Simulation summary

formula & space group & case & observed & theory & result \\
\hline
Pb3SnTe4 & R-3m & temperature: 600, bands: hse06, carriers: holes, doping: 19 & - & AMSET without the carriers' screening of phonons (r2SCAN's bands fitted to HSE06's, with spin-orbit coupling) & ratio of POP to total scattering rate for holes in the pristine crystal at T = 600 K 93 %; inverse hole lifetime due to polar phonons in the impurity-free crystal at 600 K 74.6 per ps; AMSET electrical conductivity at 600 K for a hole concentration of 10¹⁹ cm⁻³ 301 S/cm; thermoelectric power from AMSET for 10¹⁹ holes/cm³ at 600 K 238 μV K⁻¹ \\
Zr2SrRaO6 & P4/mmm, #123 & - & - & r2SCANh & ε_∞ 4.19; lowest optical phonon frequency at Γ 9 cm^-1; wavenumber of the highest vibrational mode at the Brillouin zone center with TO–LO splitting 804 cm^-1 \\
inverse Heusler GaCoFe2 & - & - & - & r²SCAN & shear elastic modulus 58 GPa; Young's modulus 157 GPa \\
rock-salt TiC & Fm-3m & - & formation enthalpy = -184.1 kJ/mol (298.15 K, oxygen bomb calorimetry) & r²SCAN & ΔE_f -0.98 eV/atom \\
In10MgO16 & R3m, #160 & - & - & Boltzmann equation in r2SCAN & relative coherence contribution to the lattice thermal conductivity at room temperature (BTE, r2SCAN) 6.61 %; lattice thermal conductivity anisotropy ratio κ_max/κ_min at room temperature (BTE, r2SCAN) 1.37; minimum principal component of κ_ph(300 K) from the BTE at the r²SCAN level 5.78 W m⁻¹ K⁻¹; average phonon broadening relative to mode frequency at room temperature from the BTE with the r2SCAN functional 1.56 %; mean κ_lat at room temperature obtained by solving the phonon Boltzmann equation with r2SCAN force constants 7.21 W m⁻¹ K⁻¹; direction-averaged κ_L (r2SCAN, 300 K, 20 nm grains) 2.22 W m⁻¹ K⁻¹ \\
Au5Mn & Pmmn, #59 & (001) face & - & r²SCAN & work function Φ 4.82 eV \\
AlZn2AgSe4 & I-42m, #121 & - & - & HSE06 & calculated E_gap 2.21 eV \\
BiAs2S4 & P1, #1 & - & - & AMSET without the carriers' screening of phonons (r2SCAN's bands fitted to HSE06's, with spin-orbit coupling) & n-type carrier mobility at 600 K computed with AMSET 3 cm² V⁻¹ s⁻¹; n-type PF_max at 600 K calculated with AMSET 2.8 μW/(cm K²); Seebeck coefficient calculated with AMSET at 600 K and an electron concentration of 10¹⁹ cm⁻³ -428 μV K⁻¹; maximum figure of merit zT under electron doping at 600 K using an assumed lattice thermal conductivity 0.15; electron mobility μ_e at 600 K along the second-highest-mobility axis (AMSET) 3 cm² V⁻¹ s⁻¹; intrinsic electron–polar-phonon scattering rate at 600 K 397.5 per ps \\
TiAg3Te4 & Cmmm, #65 & - & - & r2SCAN+rVV10, with independent particles & imaginary part of the film's refractive index at 365 nm 1.99; thin-film refractive index (n) at λ = 365 nm 2.50 \\
Co5Fe11 & P4/mmm, #123 & - & - & Meep, on r2SCAN & photomask dense-line image contrast 94.1 %; two-pitch best-focus delta of the mask 15.4 nm \\
D019 Ir3W & - & - & - & r2SCAN, intrinsic part, bands filled at 300 K & unconventional spin Hall conductivity (r²SCAN, spin polarisation along the spin flow) 106 ħ/e S/cm; spin Hall conductivity (r2SCAN) 80 ħ/e S/cm \\
V2CaO5 & Pmmn, #59 & - & - & r²SCAN & crystal density 3.70 g/cc; energy above the convex hull of competing phases -13 meV per atom; cohesive energy per atom 6.12 eV/atom \\
YVNi2Sn2 & R3m & - & - & strained cells' stresses (r2SCAN) & longitudinal (P-wave) modulus fed into AMSET 185 GPa \\
MgZnS2 & Pna21 & carriers: electrons & - & a model fitted to full electron-phonon transport (PBEsol, on bands fitted to HSE06's) & maximum n-type power factor (direction-averaged, from a model fitted to full matrix elements) 3.7 μW/(cm K²) \\
Pb2SnO4 & P42/mbc & - & - & derived from AMSET without the carriers' screening of phonons (r2SCAN's bands fitted to HSE06's, with spin-orbit coupling), and from the phonons' Boltzmann equation (r2SCAN) & figure of merit zT at 900 K and optimal electron doping, with κ_l scaled from its 300 K value 0.2005 \\
Y5Te4I & I4/m, #87 & - & - & r2SCAN+rVV10 & cell volume per atom 29.6 Å^3/atom \\
In5Zn3Ba2 & Ibam, #72 & - & - & r²SCAN & ΔE_f -0.44 eV/atom \\
La5P4Te & Immm, #71 & - & - & r2SCAN+rVV10 & shear elastic modulus 44 GPa; Young's modulus 111 GPa \\
ordered MoSe0.5S1.5 & P3m1, #156 & - & - & Boltzmann equation in r2SCAN+rVV10 & relative coherence contribution to the lattice thermal conductivity at room temperature (BTE, r2SCAN) 0.07 %; lattice thermal conductivity anisotropy ratio κ_max/κ_min at room temperature (BTE, r2SCAN) 45.45; minimum principal component of κ_ph(300 K) from the BTE at the r²SCAN level 1.80 W m⁻¹ K⁻¹; average phonon broadening relative to mode frequency at room temperature from the BTE with the r2SCAN functional 0.22 %; isotropically averaged lattice contribution to the thermal conductivity at room temperature (vdW-corrected r2SCAN) 55.27 W m⁻¹ K⁻¹ \\
BaTa2O6 & P-31m & - & - & HSE06 & cell volume per atom 15.7 Å^3/atom \\
Zn2SnSiP4 & I-4 & - & - & r²SCAN & κ_L along the highest-κ direction at room temperature (r2SCAN, BTE) 28.85 W m⁻¹ K⁻¹ \\
Ga2MgSiN4 & I-42m, #121 & (101) face & - & r²SCAN & E_surf 2.61 J m-2 \\
Mo2S3 (dimolybdenum trisulfide) & P21/m, #11 & - & formation enthalpy = -407.1 kJ/mol & r²SCAN & ΔE_f -0.82 eV/atom \\
rocksalt barium polonide & - & - & - & HSE06 & cell volume per atom 46.4 Å^3/atom \\